Simulation summary

Calculations on a (110) slab of ZnCuRhHf (space group F-43m) (4.4 Å slab) with MACE-MPA-0 (machine-learned potential) yield a surface formation energy of 1.31 J/m^2.

With r²SCAN, we obtain for the (110) surface of LaCoPdSb2 (space group P4/nmm) (9.0 Å film) a surface formation energy of 0.98 J/m^2.

With r²SCAN, we obtain for a (110) slab of CdKRbO2 (space group I4mm) (5.6 Å slab) a surface formation energy of 0.19 J/m^2.

Calculations on a (010) slab of LiNaTe (space group Pnma) (11.4 Å slab) with r²SCAN yield a surface formation energy of 0.44 J/m^2.

Calculations on a (001) slab of W2VSi6 (space group C222) (19.3 Å slab) with PET-OMAD-S (machine-learned potential) yield a surface formation energy of 2.04 J/m^2.

With PBEsol, we obtain for a (100) slab of ordered Mg0.2Hg0.4Zn0.4Te (space group I-4m2) (8.9 Å slab) a surface formation energy of 0.25 J/m^2.

With LDA, we obtain for a (11-20) slab of GaCuZr (space group P-6m2) (6.2 Å slab) (remark: doubtful: it includes the strain energy of another functional's geometry) a surface formation energy of 2.28 J/m^2.

Calculations on a (100) slab of Ni8Pt2Fe (space group C2/m) (18.5 Å slab) with HSE06 (remark: doubtful: it includes the strain energy of another functional's geometry) yield a surface formation energy of 1.67 J/m^2.